First-principles data

Crystal	Symmetry	Case	Functional	Remark	Result
YGa2ScN4	Pmm2	-	HSE06	-	volume 14 Å³ per atom
Ga7InSe7S	P3m1	under 1.5 GPa	r2SCAN+D3(BJ)	-	hole mass (harmonic mean over directions) 0.293 m_e
NiLa	P63/mmc	-	MACE-MPA-0 (machine-learned potential)	-	volume 23 Å³ per atom
RhRb2CsO4	I-4m2	uniaxial strain ε = -2% along [001]	HSE06	-	theoretical band gap 1.3 eV
Hg4PbSeTe4	Imm2	-	LDA	doubtful: it includes the strain energy of another functional's geometry	energy of formation -0.1 eV per atom
GaCrMn2O6	R3	-	LDA	-	largest spin moment on one atom 3.677 μB
Al8Ru2Ni3Rh3	P4mm	-	r2SCAN	-	energy of formation -0.9 eV per atom
C48H20Cl4	P-1	under 2 GPa	LDA	-	theoretical band gap 1.8 eV
ZnSiSbP	I212121	-	PBEsol	-	bulk modulus 70 GPa
Co2PdGeSi2	P4/mmm	at 3 GPa	PET-OMat-S (machine-learned potential)	doubtful: it relaxed to a cell whose proportions differ from the given one's by over 8%	volume 12 Å³ per atom
Ba2SeH2	I4/mmm	uniaxial strain ε = +1.6% along [100]	ωB97X	-	theoretical band gap 7.6 eV
4H-germanium carbide	-	uniaxial strain ε = -1.5% along [0001]	r2SCAN+D3(BJ)-ATM	-	volume 12 Å³ per atom